a 4-atom Nb cluster on Si(111), with one CH3 on each top Si atom, lowest form found, unreacted with the surface by rev-vdW-DF2 (remark: the same calculation in r2SCAN+rVV10 missed its lab check; an atom lies within the surface; includes the cost of raising sunken adatoms to the surface; rests on an intact structure that is metastable against reacting with the surface) -> energy gain per atom on clustering of isolated adatoms (positive if clustering is favorable) 0.77 eV, reaction energy for cluster(N) → cluster(N−1) + isolated adatom, all adsorbed 2.36 eV
Sn_4 on the Ru(0001) surface with θ_H = 1 ML in fcc hollows, lowest form found, unreacted with the surface by RPBE (remark: the same calculation in r2SCAN+rVV10 missed its lab check; includes the adatoms' reaction with the surface's H) -> energy gain per atom on clustering of isolated adatoms (positive if clustering is favorable) 0.01 eV, reaction energy for cluster(N) → cluster(N−1) + isolated adatom, all adsorbed 0.04 eV
adsorbed niobium cluster of 4 atoms on clean TaC(100), lowest form found, unreacted with the surface by RPBE (remark: the same calculation in r2SCAN+rVV10 missed its lab check) -> energy gain per atom on clustering of isolated adatoms (positive if clustering is favorable) 1.51 eV, reaction energy for cluster(N) → cluster(N−1) + isolated adatom, all adsorbed 2.86 eV, E/atom above the bulk metal 0.91 eV, E_b = (E_slab + n E_atom − E_cluster/slab)/n 5.47 eV, fragmentation energy into adsorbed clusters of 2 and 2 atoms 2.06 eV
cluster of 6 Re atoms on freestanding single-layer MoS2 with one S vacancy per 16 top-layer S sites, lowest form found, unreacted with the surface by DFT-PBEsol (remark: the same calculation in r2SCAN+rVV10 missed its lab check; each separated part has a vacancy of its own) -> energy gain per atom on clustering of isolated adatoms (positive if clustering is favorable) 1.14 eV
Mg_5 cluster supported on bare rutile TiO2(110), lowest form found, unreacted with the surface by r²SCAN+rVV10 (remark: this method missed its lab check; a larger cell may hold a lower, longer shape; depends on the slab's thickness) -> energy gain per atom on clustering of isolated adatoms (positive if clustering is favorable) -0.21 eV, reaction energy for cluster(N) → cluster(N−1) + isolated adatom, all adsorbed -0.57 eV, E/atom above the bulk metal -0.44 eV, E_b = (E_slab + n E_atom − E_cluster/slab)/n 2.26 eV, fragmentation energy into adsorbed clusters of 3 and 2 atoms -1.12 eV
a 2-atom Au cluster on bare CoSi2(111), ending in a Si-Co-Si trilayer, lowest form found, unreacted with the surface by RPBE (remark: the same calculation in r2SCAN+rVV10 missed its lab check) -> energy gain per atom on clustering of isolated adatoms (positive if clustering is favorable) -0.26 eV, reaction energy for cluster(N) → cluster(N−1) + isolated adatom, all adsorbed -0.51 eV, E/atom above the bulk metal -0.20 eV, E_b = (E_slab + n E_atom − E_cluster/slab)/n 2.66 eV
adsorbed palladium cluster of 2 atoms on clean ZrN(100), lowest form found, unreacted with the surface by RPBE (remark: the same calculation in r2SCAN+rVV10 missed its lab check) -> energy gain per atom on clustering of isolated adatoms (positive if clustering is favorable) 0.23 eV, reaction energy for cluster(N) → cluster(N−1) + isolated adatom, all adsorbed 0.46 eV, E_b = (E_slab + n E_atom − E_cluster/slab)/n 2.59 eV
a 6-atom Zn cluster on bare GaAs(110), lowest form found, unreacted with the surface by rev-vdW-DF2 (remark: the same calculation in r2SCAN+rVV10 missed its lab check; the flat form isn't level) -> energy gain per atom on clustering of isolated adatoms (positive if clustering is favorable) 0.03 eV, reaction energy for cluster(N) → cluster(N−1) + isolated adatom, all adsorbed 0.12 eV, E/atom above the bulk metal 0.40 eV, E_b = (E_slab + n E_atom − E_cluster/slab)/n 0.70 eV, fragmentation energy into adsorbed clusters of 4 and 2 atoms 0.24 eV, fragmentation energy into adsorbed clusters of 3 and 3 atoms 0.08 eV
adsorbed niobium cluster of 5 atoms on clean TiC(100), lowest form found, unreacted with the surface by DFT-PBEsol (remark: the same calculation in r2SCAN+rVV10 missed its lab check) -> energy gain per atom on clustering of isolated adatoms (positive if clustering is favorable) 1.06 eV, reaction energy for cluster(N) → cluster(N−1) + isolated adatom, all adsorbed 0.93 eV, E/atom above the bulk metal 1.22 eV
a 3-atom Mg cluster on bare C54-TiSi2(001), lowest form found, unreacted with the surface by r²SCAN+rVV10 (remark: this method missed its lab check; rests on an intact structure that is metastable against reacting with the surface; the thin slab distorts; the surface is metastable, as it has a lower form) -> energy gain per atom on clustering of isolated adatoms (positive if clustering is favorable) 0.40 eV, reaction energy for cluster(N) → cluster(N−1) + isolated adatom, all adsorbed 0.76 eV, E/atom above the bulk metal 0.18 eV, E_b = (E_slab + n E_atom − E_cluster/slab)/n 1.64 eV
supported Ti_2 cluster on W(110) with a half-monolayer (2×1) adlayer of O in 3-fold hollows, lowest form found, including any reaction with the surface by RPBE (remark: the same calculation in r2SCAN+rVV10 missed its lab check; it reacts with the surface, and a lower structure may well be missing) -> energy gain per atom on clustering of isolated adatoms (positive if clustering is favorable) 0.85 eV, E/atom above the bulk metal -1.06 eV, E_b = (E_slab + n E_atom − E_cluster/slab)/n 5.87 eV
Nb6/Al(111), lowest form found, unreacted with the surface by DFT-PBEsol (remark: the same calculation in r2SCAN+rVV10 missed its lab check; a larger cell may hold a lower, longer shape; rests on an intact structure that is metastable against reacting with the surface) -> energy gain per atom on clustering of isolated adatoms (positive if clustering is favorable) 1.71 eV, reaction energy for cluster(N) → cluster(N−1) + isolated adatom, all adsorbed 1.99 eV, E/atom above the bulk metal 1.48 eV, fragmentation energy into adsorbed clusters of 4 and 2 atoms 1.50 eV, fragmentation energy into adsorbed clusters of 3 and 3 atoms 1.04 eV